Within r²SCAN+rVV10, Hf₀.₅Zr₀.₅O₂ (polar orthorhombic, No. 29) doped with Y and Ta on 12.5% and 12.5% of the cation sites respectively (relaxed lattice parameters and positions (zero stress), one Hf₁₂Zr₁₂Y₄Ta₄O₆₄ SQS, no configurational averaging) (remark: not checked against measurements) is found to have a mean optical permittivity of 4.90.
La-Nb co-doped m-ZrO₂ (P21/c), 12.5 cat% La and 12.5 cat% Nb (relaxed lattice parameters and positions (zero stress), one Zr₂₄La₄Nb₄O₆₄ SQS, no configurational averaging) was studied in LDA (remark: not checked against measurements), where its mean optical permittivity equals 5.53.
Hf₀.₅Zr₀.₅O₂ in the tetragonal P42/nmc structure with Gd replacing 6.25% of the cations, charge-balanced by vacancies on 1.56% of the O sites (polar-phase (001) in-plane lattice, ε_∥ = 0%, this phase in its lowest-energy epitaxial orientation, single quasirandom Hf₁₅Zr₁₅Gd₂O₆₃ supercell) was studied in r²SCAN+rVV10 (remark: not checked against measurements; the tetragonal cell is distorted, and is tetragonal only on average), where its mean optical permittivity equals 4.83.
tetragonal ZrO₂ in P42/nmc with Y at 12.5% and Ti at 6.25% of the cation sites and O vacancies at 3.12% of the O sites for charge neutrality (relaxed lattice parameters and positions (zero stress), one Zr₂₆Y₄Ti₂O₆₂ SQS, no configurational averaging) was studied in r²SCAN+rVV10 (remark: not checked against measurements; the tetragonal cell is distorted, and is tetragonal only on average; the cell is held, and may deform if free), where its mean optical permittivity equals 5.02.
Within LDA, tetragonal (P42/nmc) HfO₂ co-doped with 6.25 at.% Sc and 6.25 at.% Ta (cation basis) (relaxed lattice parameters and positions (zero stress), one Hf₂₈Sc₂Ta₂O₆₄ SQS, no configurational averaging) (remark: not checked against measurements; the cell is held, and may deform if free) is found to have a mean optical permittivity of 5.27.
Within LDA, monoclinic (P21/c) HfO2 with Zn on 9.38% of the cation sites and compensating vacancies on 4.69% of the O sites (stress-free, one quasi-random Hf29Zn3O61 cell) (remark: not checked against measurements) is found to have a mean optical permittivity of 4.86.
Within r2SCAN, tetragonal (P42/nmc) HfO₂ co-doped with 12.5 at.% In and 12.5 at.% Ta (cation basis) (relaxed lattice parameters and positions (zero stress), one Hf₂₄In₄Ta₄O₆₄ SQS, no configurational averaging) (remark: not checked against measurements; the tetragonal cell is distorted, and is tetragonal only on average) is found to have a mean optical permittivity of 4.74.
polar orthorhombic Hf₀.₅Zr₀.₅O₂ (space group 29) with cation-site Tm at 18.8% and compensating O vacancies on 4.69% of the O sublattice (relaxed lattice parameters and positions (zero stress), one Hf₁₃Zr₁₃Tm₆O₆₁ SQS, no configurational averaging) was studied in r²SCAN+rVV10 (remark: not checked against measurements; the polar phase is strongly distorted), where its mean optical permittivity equals 4.67.
Within LDA, HfO₂ in the tetragonal P42/nmc structure with Sc replacing 12.5% of the cations, charge-balanced by vacancies on 3.12% of the O sites (polar-phase (111) in-plane lattice, ε_∥ = +2%, this phase in its lowest-energy epitaxial orientation, single quasirandom Hf₂₈Sc₄O₆₂ supercell) (remark: not checked against measurements; the tetragonal cell is distorted, and is tetragonal only on average) is found to have a mean optical permittivity of 5.07.
polar orthorhombic Hf₀.₅Zr₀.₅O₂ whose cation sites are 3.12% Gd and 3.12% Sc, with 1.56% of the O sites vacant to compensate (relaxed lattice parameters and positions (zero stress), one Hf₁₅Zr₁₅GdScO₆₃ SQS, no configurational averaging) was studied in r²SCAN+rVV10 (remark: not checked against measurements), where its mean optical permittivity equals 4.85.
Within r²SCAN+rVV10, HfO₂ (polar orthorhombic, No. 29) doped with Lu and Nb on 12.5% and 12.5% of the cation sites respectively (relaxed lattice parameters and positions (zero stress), one Hf₂₄Lu₄Nb₄O₆₄ SQS, no configurational averaging) (remark: not checked against measurements) is found to have a mean optical permittivity of 4.91.
Within PBEsol, HfO₂ (polar orthorhombic, No. 29) doped with Sc and Nb on 3.12% and 3.12% of the cation sites respectively (relaxed lattice parameters and positions (zero stress), one Hf₃₀ScNbO₆₄ SQS, no configurational averaging) (remark: not checked against measurements) is found to have a mean optical permittivity of 5.21.
Within r²SCAN+rVV10, tetragonal (P42/nmc) ZrO2 with Ce on 12.5% of the cation sites, with the dopants filling adjacent cation planes in turn, normal to the polar phase's b axis (stress-free, Zr28Ce4O64 cell) (remark: not checked against measurements) is found to have a mean optical permittivity of 5.35.
Within LDA, HfO₂ in the tetragonal P42/nmc structure with Ca replacing 6.25% of the cations, charge-balanced by vacancies on 3.12% of the O sites (polar-phase (111) in-plane lattice, ε_∥ = -2%, this phase in its lowest-energy epitaxial orientation, single quasirandom Hf₃₀Ca₂O₆₂ supercell) (remark: not checked against measurements; the tetragonal cell is distorted, and is tetragonal only on average) is found to have a mean optical permittivity of 5.02.
HfO₂ in the tetragonal P42/nmc phase with 6.25% carbon substitution on the cation sublattice (relaxed lattice parameters and positions (zero stress), one Hf₃₀C₂O₆₄ SQS, no configurational averaging) was studied in r2SCAN (remark: not checked against measurements; the tetragonal cell is distorted, and is tetragonal only on average; the cell is held, and may deform if free), where its mean optical permittivity equals 4.58.
Within r2SCAN, ZrO₂ in the tetragonal P42/nmc phase with 6.25% cerium substitution on the cation sublattice (polar-phase (001) in-plane lattice, ε_∥ = -3%, this phase in its lowest-energy epitaxial orientation, single quasirandom Zr₃₀Ce₂O₆₄ supercell) (remark: not checked against measurements) is found to have a mean optical permittivity of 5.19.